## MoS2Se2Sn [#6]
DFT (LDA) results
remark: doubtful: it includes the strain energy of another functional's geometry
energy of mixing from SnMoSe4 and SnMoS4 in the P21/m structure: 3.879 meV/atom